Calculated properties

formula & symmetry & case & functional & remark & result \\
\hline
sapphire (Al$_{2}$O$_{3}$) & - & $\mathrm{Va_{Al}}$–$\mathrm{Va_{O}}$ complex, lowest formation energy configuration for each q & HSE06 & not checked against measurements & Ω$_{rel}$ at q = 0 4.1 Å^3 \\
wurtzite AlN & P63mc & As on N's site, in its lowest form at each charge & HSE06 & not checked against measurements & Ω$_{rel}$ for q = +1 with E$_{F}$ at the valence-band maximum 16.4 Å^3; charge-state +1 relaxation volume, Fermi level pinned to the conduction band edge 23.4 Å^3; formation energy shift per percent of tensile biaxial (001) strain, q = +1, at E$_{F}$ = E$_{V}$ -326 meV/%; slope of defect formation energy vs. tensile strain, uniaxial stress along [100], charge +1, Fermi level at the valence band edge -116 meV/% \\
hexagonal La$_{2}$O$_{3}$ & No. 164 & $\mathrm{Cr_{La}}$ center, lowest formation energy configuration for each q & DD-r2SCAN & not checked against measurements & Ω$_{rel}$ for q = +1 with E$_{F}$ at the valence-band maximum -1.8 Å^3; charge-state +1 relaxation volume, Fermi level pinned to the conduction band edge -1.3 Å^3 \\
4H-SiC & - & $\mathrm{Pt_{Si}}$ center, lowest formation energy configuration for each q & HSE06 & not checked against measurements & Ω$_{rel}$ for q = +1 with E$_{F}$ at the valence-band maximum 6.0 Å^3; charge-state +1 relaxation volume, Fermi level pinned to the conduction band edge 6.4 Å^3; formation energy shift per percent of tensile biaxial (001) strain, q = +1, at E$_{F}$ = E$_{V}$ -122 meV/%; slope of defect formation energy vs. tensile strain, uniaxial stress along [100], charge +1, Fermi level at the valence band edge -48 meV/% \\